Simulation summary

Calculations on Y2ZnAl3 (space group Fmmm, #69) with r2SCAN yield a formation energy of -0.54 eV atom⁻¹.
With r2SCAN, we obtain for YAu4 (space group I4/m, #87) a formation energy of -0.62 eV atom⁻¹.
With r2SCAN, we obtain for La3Mg3Zn8 (space group Immm, #71) a formation energy of -0.33 eV atom⁻¹.
Calculations on Y2RuGe (space group P2_1/m, #11) with r2SCAN yield a formation energy of -0.65 eV atom⁻¹.
With r2SCAN+U, we obtain for Ra2FePuO6 (space group Fm-3m, #225) a formation energy of -2.82 eV atom⁻¹.
With r2SCAN, we obtain for La2Ag3AuAl4 (space group P-4m2, #115) a formation energy of -0.48 eV atom⁻¹.
Calculations on Sb2Se (space group P2_1/m, #11) with r2SCAN+rVV10 yield a formation energy of -0.09 eV atom⁻¹.
With r2SCAN, we obtain for BiRhO3 (space group C2/m, #12) a formation energy of -1.06 eV atom⁻¹.
With r2SCAN+rVV10, we obtain for Cs2PtI4 (space group I4/mmm, #139) a formation energy of -1.07 eV atom⁻¹.
Calculations on Ac3MoN5 (space group I4/mcm, #140) with r2SCAN yield a formation energy of -1.33 eV atom⁻¹.
Calculations on K3AsS3 (space group P2_13, #198) with r2SCAN+rVV10 yield a formation energy of -1.13 eV atom⁻¹.
With r2SCAN, we obtain for TmZn3P3 (space group P63/mmc) a formation energy of -0.74 eV atom⁻¹.
Calculations on Sr2Rh4AuSb3 (space group P-4m2) with r2SCAN yield a formation energy of -0.69 eV atom⁻¹.
Calculations on Am3N2 (space group P-3m1) with r2SCAN+rVV10 yield a formation energy of -1.16 eV atom⁻¹.
With r2SCAN, we obtain for Cm2S3 (space group Pnma, #62) a formation energy of -2.27 eV atom⁻¹.
Calculations on LaNi2Ir3 (space group P6/mmm, #191) with r2SCAN yield a formation energy of -0.45 eV atom⁻¹.
With r2SCAN, we obtain for ScZrAu (space group Pnma) a formation energy of -0.54 eV atom⁻¹.
Calculations on C14H14O3S (space group P-1, #2) with r2SCAN+rVV10 yield a formation energy of -0.19 eV atom⁻¹.
Calculations on Fr2LiAmI6 (space group Fm-3m, #225) with r2SCAN+rVV10 yield a formation energy of -1.54 eV atom⁻¹.
Calculations on TlBi2InO6 (space group R3, #146) with r2SCAN yield a formation energy of -1.27 eV atom⁻¹.
With r2SCAN+rVV10, we obtain for K3VTe4 (space group I-43m, #217) a formation energy of -0.87 eV atom⁻¹.
Calculations on HfCoRuGa (space group F-43m, #216) with r2SCAN yield a formation energy of -0.54 eV atom⁻¹.
With r2SCAN, we obtain for α-Sm2Mo3O12 a formation energy of -2.72 eV atom⁻¹. As measured, Sm2Mo3O12 (orthorhombic, Pba2) has a formation enthalpy of -4276 kJ/mol.
With r2SCAN+rVV10, we obtain for La4SnAs2Se (space group P2/m, #10) a formation energy of -1.71 eV atom⁻¹.